First-principles data

K<sub>2</sub>C<sub>2</sub>O<sub>4</sub>·H<sub>2</sub>O (C2/c, No. 15) by r²SCAN shifted to the HSE06 gap => refractive index at 589 nm (at 36° from c) 1.47, refractive index at 589 nm (along b) 1.55, refractive index at 589 nm (at 16° from a) 1.61
Hf<sub>2</sub>La<sub>2</sub>O<sub>5</sub>Se<sub>2</sub> (I4/mmm, No. 139) by r²SCAN shifted to the HSE06 gap => refractive index at 589 nm (across c) 2.38, refractive index at 589 nm (along c) 2.34
Zn<sub>3</sub>HoP<sub>3</sub> (P6<sub>3</sub>/mmc, No. 194) by r²SCAN shifted to the HSE06 gap => refractive index at 589 nm (across c) 4.03, refractive index at 589 nm (along c) 4.05
InY<sub>2</sub>CsSe<sub>4</sub> (P-6m2, No. 187) by r²SCAN+rVV10 shifted to the HSE06 gap => refractive index at 589 nm (across c) 2.79, refractive index at 589 nm (along c) 2.88
EuCm3(PO4)4 (Cm) by r²SCAN shifted to the HSE06 gap => refractive index at 589 nm (along b) 1.78, refractive index at 589 nm (at 34° from c) 1.84, refractive index at 589 nm (at 42° from a) 1.89
KNiFe(PO4)2 (P21/c) by r²SCAN+U shifted to the HSE06 gap => refractive index at 589 nm (nearly perpendicular to the bc plane) 1.72, refractive index at 589 nm (along b) 1.76, refractive index at 589 nm (at 4° from c) 1.78
TiU<sub>3</sub>Na<sub>4</sub>N<sub>8</sub> (C2, No. 5) by r²SCAN shifted to the HSE06 gap => refractive index at 589 nm (perpendicular to the ab plane) 2.27, refractive index at 589 nm (along b) 2.93, refractive index at 589 nm (along a) 3.17
C<sub>40</sub>H<sub>24</sub>CuN<sub>6</sub>O<sub>6</sub> (P-1, No. 2) by r²SCAN+rVV10 shifted to the HSE06 gap => refractive index at 589 nm (at 39° from c) 1.66, refractive index at 589 nm (at 26° from b) 1.72, refractive index at 589 nm (at 27° from a) 2.48
Mg3Mn2O8 (Cmce) by r²SCAN+U shifted to the HSE06 gap => refractive index at 589 nm (along a) 2.25, refractive index at 589 nm (along b) 2.17, refractive index at 589 nm (along c) 2.17
YbRbP<sub>4</sub>O<sub>12</sub> (P2<sub>1</sub>/c, No. 14) by r²SCAN shifted to the HSE06 gap => refractive index at 589 nm (at 57° from a) 1.55, refractive index at 589 nm (at 23° from c) 1.56, refractive index at 589 nm (along b) 1.56
orthorhombic BeSiN2 (Pna21) by r²SCAN shifted to the HSE06 gap => refractive index at 589 nm (along a) 2.04, refractive index at 589 nm (along b) 2.03, refractive index at 589 nm (along c) 2.07
C17H18O3 (P-1) by r²SCAN+rVV10 shifted to the HSE06 gap => refractive index at 589 nm (at 5° from b) 1.59, refractive index at 589 nm (at 15° from a) 1.80, refractive index at 589 nm (at 13° from c) 1.93
MgSrBaAs<sub>2</sub> (Cmc2<sub>1</sub>, No. 36) by r²SCAN+rVV10 shifted to the HSE06 gap => refractive index at 589 nm (along a) 3.47, refractive index at 589 nm (along b) 3.38, refractive index at 589 nm (along c) 3.63
Sr6Mn5O15 (R32) by r²SCAN+U shifted to the HSE06 gap => refractive index at 589 nm (across c) 2.13, refractive index at 589 nm (along c) 2.34
Tl2IF5 (P-1) by r²SCAN+rVV10 shifted to the HSE06 gap => refractive index at 589 nm (at 52° from a) 1.87, refractive index at 589 nm (at 21° from b) 2.06, refractive index at 589 nm (at 38° from a) 2.11
Sn<sub>2</sub>MnO<sub>6</sub> (P4<sub>2</sub>/mnm, No. 136) by r²SCAN+U shifted to the HSE06 gap => refractive index at 589 nm (across c) 2.26, refractive index at 589 nm (along c) 2.39
Bi2OS2 (Ibam) by r²SCAN+rVV10 shifted to the HSE06 gap => refractive index at 589 nm (along a) 3.37, refractive index at 589 nm (along b) 4.57, refractive index at 589 nm (along c) 3.94
C<sub>6</sub>H<sub>10</sub>INO<sub>2</sub> (P-1, No. 2) by r²SCAN+rVV10 shifted to the HSE06 gap => refractive index at 589 nm (at 18° from b) 1.61, refractive index at 589 nm (at 40° from c) 1.73, refractive index at 589 nm (at 50° from a) 1.86
UHgTl<sub>2</sub>Br<sub>6</sub> (P1, No. 1) by r²SCAN+U shifted to the HSE06 gap => refractive index at 589 nm (at 11° from a) 1.94, refractive index at 589 nm (at 13° from b) 1.97, refractive index at 589 nm (nearly perpendicular to the ab plane) 1.99
Cd<sub>2</sub>CsCl<sub>5</sub> (Cmcm, No. 63) by r²SCAN+rVV10 shifted to the HSE06 gap => refractive index at 589 nm (along a) 1.82, refractive index at 589 nm (along b) 1.84, refractive index at 589 nm (along c) 1.85
P<sub>4</sub>ON<sub>6</sub> (Pc, No. 7) by r²SCAN shifted to the HSE06 gap => refractive index at 589 nm (at 51° from c) 1.81, refractive index at 589 nm (along b) 1.83, refractive index at 589 nm (at 33° from a) 1.90
Ga<sub>2</sub>InYBr<sub>6</sub> (R3, No. 146) by r²SCAN+rVV10 shifted to the HSE06 gap => refractive index at 589 nm (across c) 2.24, refractive index at 589 nm (along c) 2.19
Ba2PaBr8 (C2/m) by r²SCAN+rVV10 shifted to the HSE06 gap => refractive index at 589 nm (along b) 1.74, refractive index at 589 nm (at 29° from a) 1.75, refractive index at 589 nm (at 25° from c) 1.78
MoPaCsO<sub>6</sub> (Imma, No. 74) by r²SCAN shifted to the HSE06 gap => refractive index at 589 nm (along a) 2.33, refractive index at 589 nm (along b) 2.29, refractive index at 589 nm (along c) 2.30
Cu<sub>3</sub>B<sub>2</sub>P<sub>3</sub>O<sub>15</sub>H<sub>3</sub> (Cc, No. 9) by r²SCAN shifted to the HSE06 gap => refractive index at 589 nm (along c) 1.64, refractive index at 589 nm (along b) 1.70, refractive index at 589 nm (perpendicular to the bc plane) 1.77
GdTmAg2O4 (P-3m1) by r²SCAN shifted to the HSE06 gap => refractive index at 589 nm (across c) 2.20, refractive index at 589 nm (along c) 2.11
K3Ta2S11 (C2/c) by r²SCAN+rVV10 shifted to the HSE06 gap => refractive index at 589 nm (at 21° from c) 2.37, refractive index at 589 nm (along b) 2.38, refractive index at 589 nm (at 10° from a) 2.53
Cu3ScSe3 (R-3) by r²SCAN shifted to the HSE06 gap => refractive index at 589 nm (across c) 3.97, refractive index at 589 nm (along c) 3.93
SnRbCl<sub>2</sub>F (P2<sub>1</sub>/m, No. 11) by r²SCAN+rVV10 shifted to the HSE06 gap => refractive index at 589 nm (at 39° from c) 1.84, refractive index at 589 nm (at 22° from a) 1.98, refractive index at 589 nm (along b) 2.09
Cs2CuAuH6 (I4/mmm) by r²SCAN shifted to the HSE06 gap => refractive index at 589 nm (across c) 2.28, refractive index at 589 nm (along c) 1.88
YBaON (Pca2<sub>1</sub>, No. 29) by r²SCAN shifted to the HSE06 gap => refractive index at 589 nm (along a) 2.24, refractive index at 589 nm (along b) 2.28, refractive index at 589 nm (along c) 2.23
LiSr₂GeH (P2₁/m) by r²SCAN shifted to the HSE06 gap => refractive index at 589 nm (at 28° from a) 3.60, refractive index at 589 nm (along b) 3.37, refractive index at 589 nm (at 46° from c) 3.65